Calculated properties

[PET-OMAD-S (machine-learned potential)] Sc₂BiSbO₈ in Cmmm: cell volume per atom = 12.4 Å^3/atom
[r2SCAN+rVV10] IrAl₅ in I4/mcm: cell volume per atom = 16.5 Å^3/atom
[r2SCAN] Hf₄Fe in I4/m, at a pressure of 6 GPa: cell volume per atom = 18.7 Å^3/atom
[PET-OMat-S (machine-learned potential)] ScZrIn in P6₃/mmc: cell volume per atom = 22.7 Å^3/atom